Q: What does TASK give for the arsenic vacancy near the interface between Al2O3 and Ga-terminated GaAs(001) (7.6 Å into the GaAs from interface 1, the upper cation-terminated (001) face of GaAs against Al2O3, at a site bonded to 4 Ga) (remark: one site in one model; the defect moves or rebonds away from this site; not converged with the cell's size; the same calculation in HSE06 missed its lab check)?
A: The effective correlation energy U (negative for negative-U behavior), charge state -1 is 0.81 eV and the effective correlation energy U (negative for negative-U behavior), charge state -2 is -0.62 eV.